DFT results

| Formula | Space group | Case | Theory | Result |
|---|---|---|---|---|
| MgS₃Si | - | 2D sheet | r2SCAN+SOC | average DOS within approximately ±0.2 eV of the Fermi level 0.309 states/eV per atom |
| NiAs-type MoN | - | - | PBEsol+SOC | average DOS within approximately ±0.2 eV of the Fermi level 0.460 states/eV per atom |
| Se₅V₂ | I4/mmm | at a pressure of 3 GPa | LAK | average DOS within approximately ±0.2 eV of the Fermi level 0.637 states/eV per atom |
| WMoCu3Al3 | Pmm2 | - | DFT-LDA | average DOS within approximately ±0.2 eV of the Fermi level 0.522 states/eV per atom |
| Co₂NbNi | P4/mmm | - | DFT (PBEsol) | average DOS within approximately ±0.2 eV of the Fermi level 0.677 states/eV per atom; Fermi velocity averaged over the Fermi surface 2.417 10⁵ m/s; spin polarization near EF -50.10 %; maximum atom-resolved spin moment 0.378 μ_B; direction-averaged ωp 3.838 eV; free-carrier plasma energy in the ab plane 3.959 eV |
| MnAuAl4 | I422 | - | DFT (PBE) | average DOS within approximately ±0.2 eV of the Fermi level 0.391 states/eV per atom; spin polarization near EF 8.87 %; maximum atom-resolved spin moment 2.216 μ_B |
| ReS₄Sn | P6̄m2 | +3% [11̄00] uniaxial strain | DFT-LDA | average DOS within approximately ±0.2 eV of the Fermi level 0.338 states/eV per atom |
| CsCl-type AlPd | - | - | DFT (PBE) | average DOS within approximately ±0.2 eV of the Fermi level 0.321 states/eV per atom; polycrystalline shear modulus in the Voigt-Reuss-Hill approximation 51.32 GPa; modulus of elasticity (Hill average) 138.7 GPa; elastic modulus C11 190.9 GPa; elastic modulus C12 138.0 GPa; elastic modulus C44 79.82 GPa |